First-principles data

## Nb6Si2O11 in P-3m1
r2SCAN meta-GGA results
net spin moment: 0.00 μB per atom

## ZrTiNb2S8 in C2/m
r2SCAN meta-GGA results
net spin moment: 0.00 μB per atom

## orthorhombic FeSiN₂ in Pna2₁, orthorhombic
r2SCAN meta-GGA results
net spin moment: 0.00 μB per atom

## rhombohedral InWO₃F₃ in R3, rhombohedral
r2SCAN+rVV10 results
net spin moment: 0.00 μB per atom